First-principles data

| Formula | Symmetry | Theory | Remark | Result | observed |
|---|---|---|---|---|---|
| magnesium selenide | Pmmn, no. 59 | r2SCAN | - | band gap Eg neglecting spin-orbit coupling (r2SCAN) 3.31 eV | MgSe (zincblende, F-43m): band gap = 4.0 eV |
| ZrTiAg | I4mm, no. 107 | r2SCAN | metallic, and in good metals electrons carry most of the heat | electronic thermal conductivity κe at 300 K estimated using the Wiedemann-Franz law 31 W m-1 K-1; Pugh ratio (K/G) 2.43; P-wave velocity VP 4.95 km s⁻¹; transverse sound velocity 2.55 km s⁻¹; Debye sound velocity vD 2.86 km s⁻¹; characteristic Debye temperature Θ 318 K; glass limit of κ_lat 0.78 W m-1 K-1 | - |
| NiTi₂O₅ | C2/c, no. 15 | r2SCAN+U | - | Ni 3d orbital occupancy per atom 8.2; occupied Ni 3d band center relative to the valence band maximum -2.45 eV; Ti 3d orbital occupancy per atom 1.9; occupied Ti 3d band center relative to the valence band maximum -3.62 eV; O 2p orbital occupancy per atom 5.0; occupied O 2p band center relative to the valence band maximum -2.92 eV | - |
| Rh₆PtZn | C2/m, no. 12 | r2SCAN | - | unscreened Drude plasma frequency ħω_p 3.61 eV; minimum unscreened plasma energy over polarizations 3.24 eV; plasmonic quality factor −ε1/ε2 at 633 nm 1.0; solar absorptance of an opaque sample 21 %; daylight transmittance of a 10 nm film 12 %; spectral extent of optical hyperbolicity 0.00 eV | - |
| Y₆PdAl | I4/mmm, no. 139 | r2SCAN | - | number of electrons outside the atoms per formula unit 0.26 | - |
| C₁₃H₁₃ClCuN₂O₃ | P1̄, no. 2 | r2SCAN+rVV10 | - | magnetization M 0.03 μ_B/atom | - |
| C₁₂H₁₂CrO₆ | R3, no. 146 | r2SCAN+rVV10 shifted to the HSE06 gap | - | ordinary-ray index of refraction at a wavelength of 589 nm 1.87; real part of the refractive index for E ∥ c at 589 nm 1.92 | - |
| Cu2O(SeO3) | P21/c | r2SCAN+U | - | formation energy per atom -0.87 eV atom⁻¹ | - |
| In₄Ga₃Sn₂ | C2/c, no. 15 | r2SCAN | - | shortest Ga–Ga bond length 2.65 angstrom; minimum Ga–Sn interatomic distance 2.85 angstrom; minimum In–Ga interatomic distance 2.96 angstrom; shortest In–In bond length 3.00 angstrom | - |
| Ti₃Ni₂Rh₂ | C2/m, no. 12 | r2SCAN | - | σ_abs/V for a small spherical nanoparticle in water at λ = 400–700 nm 9.3 μm²/μm³; σ_abs/V for a small spherical nanoparticle in water at λ = 700–1350 nm 3.6 μm²/μm³ | - |
| NiIr3Sb12 | R-3 | r2SCAN+rVV10 | - | average Bader volume of Ni 14.3 Å3; average Bader volume of Ir 22.6 Å3; average Bader volume of Sb 26.1 Å3 | - |
| AuSn | P2₁/m, no. 11 | r2SCAN | - | ε2^inter(3 eV) 9.0; ε2^inter(5 eV) 4.0 | - |
| HfCrCo | Amm2, no. 38 | r2SCAN | - | mean Bader charge on hafnium atoms 1.27 e; mean Bader charge on chromium atoms -0.29 e; mean Bader charge on cobalt atoms -0.98 e | - |
| Mg₂ZrZn₃ | P4/mmm, no. 123 | r2SCAN | - | minimum Mg–Zn interatomic distance 2.80 angstrom; minimum Zr–Zn interatomic distance 2.89 angstrom | - |
| La₅Rh₄Si₁₀ | P4/mbm, no. 127 | r2SCAN | - | La-5d N(EF) per eV per La atom 0.53; La-4f N(EF) per eV per La atom 0.080; Rh-4d N(EF) per eV per Rh atom 0.44; Si-3p N(EF) per eV per Si atom 0.34 | - |
| Mg₂AuAl | P6₃/mmc, no. 194 | r2SCAN | - | unscreened Drude plasma frequency ħω_p 4.93 eV; minimum unscreened plasma energy over polarizations 3.24 eV; lowest plasmon energy ħω_pl 13.61 eV; solar absorptance of an opaque sample 43 %; daylight transmittance of a 10 nm film 13 %; spectral extent of optical hyperbolicity 0.24 eV | - |
| Cu₃ReCl₂F₆ | C2/m, no. 12 | r2SCAN+rVV10 | - | electronic density of states at the Fermi level N(EF) 0.32 per eV per atom | - |
| Rb₃MnH₅ | I4/mcm, no. 140 | r2SCAN | - | Rb 4p orbital occupancy per atom 6.0; occupied Rb 4p band center relative to the valence band maximum -10.75 eV; Mn 3d orbital occupancy per atom 5.3; occupied Mn 3d band center relative to the valence band maximum -2.28 eV; H 1s orbital occupancy per atom 1.5; occupied H 1s band center relative to the valence band maximum -1.73 eV | - |
| La₂Ni₂Ga | C2/c, no. 15 | r2SCAN | - | ρλ along the worst axis 22.9 ×10⁻¹⁶ Ω m² | - |
| Na2CeInTe4 | P2/m | r2SCAN+rVV10 | - | formation energy per atom -1.10 eV atom⁻¹ | - |
| Y₃ONTe₂ | Pnma, no. 62 | r2SCAN | - | Te 5s orbital occupancy per atom 1.7; occupied Te 5s band center relative to the valence band maximum -10.58 eV; Te 5p orbital occupancy per atom 4.7; occupied Te 5p band center relative to the valence band maximum -2.10 eV | - |
| Hf₄AuSi₄ | C2/m, no. 12 | r2SCAN | - | Hf 5d orbital occupancy per atom 3.3; occupied Hf 5d band center relative to the Fermi level -2.58 eV; Au 5d orbital occupancy per atom 9.4; occupied Au 5d band center relative to the Fermi level -6.18 eV; Si 3p orbital occupancy per atom 3.0; occupied Si 3p band center relative to the Fermi level -4.19 eV | - |
| Ba₂YPaO₆ | C2/m, no. 12 | r2SCAN | - | formation energy per atom -3.64 eV atom⁻¹ | - |
| Rb₂Mg₂TeO₆ | C2/m, no. 12 | r2SCAN | - | magnitude of the Mg quadrupole coupling constant 5.85 MHz; max. NQR freq. (Mg) 1.72 MHz; EFG tensor eigenvalue Vzz for Te 3.42 ×10²¹ V/m²; Te quadrupolar asymmetry parameter ηQ 0.25 | - |